PBE0-D3(BJ)//ωB97X-D3(BJ) run on gas-phase monomerization of [GaH₃]2 (remark: not checked against measurements) finished: bond strength (BDE, 0 K) = 1.11 eV
rev-vdW-DF2 run on Pt_3/1T-SnS₂ (monolayer), lowest-energy structure found, surface reactions included (remark: the same calculation in r2SCAN+rVV10 missed its lab check; it reacts with the surface, and a lower structure may well be missing) finished: average adatom–adatom binding energy per atom of the cluster, isolated-adatom reference (positive = attractive) = 0.62 eV, ΔE per atom relative to bulk metal = 0.23 eV
transition-state theory with Eckart tunneling on PW6B95-D3(BJ)//ωB97X-D3(BJ) run on the gas-phase protolysis SiCl(CH3)3 + N2H4 → SiCl(CH3)2(NHNH2) + CH4 (remark: the same calculation in ωB97M-V missed its lab check on rates) finished: log10 k at 100 °C (high-pressure limit, k in cm³ molecule⁻¹ s⁻¹) = -44.4, log10 k at 200 °C (high-pressure limit, k in cm³ molecule⁻¹ s⁻¹) = -38.2, log10 k at 300 °C (high-pressure limit, k in cm³ molecule⁻¹ s⁻¹) = -34.1, log10 k at 400 °C (high-pressure limit, k in cm³ molecule⁻¹ s⁻¹) = -31.2
r2SCAN with HSE06 band edges run on GaAl₇N₈ (gallium aluminum nitride) [Cm], Fe-for-Ga substitution (Fe_Ga), ordered phase of the alloy, optimal growth conditions for incorporation, chemical potentials of -0.09 eV (Fe) and -0.27 eV (Ga) relative to their elemental references (remark: the defect may not keep this charge in a larger cell; an unsure finite-size correction; not checked against measurements) finished: defect formation energy at the valence band maximum (q = +3) = 0.38 eV